DFT results

- TiAgZnGa (space group P4mm): DFT-PBEsol resistivity ρ at 300 K 17.1 μΩ·cm